Calculated properties

Crystal, Space group, System, Theory, Remark, Energy relative to the unstrained cell [meV/atom]
CsSnBrI₂ perovskite, "P4/mmm, No. 123", -0.75% biaxial strain in the (001) plane, PBEsol, doubtful, 0.839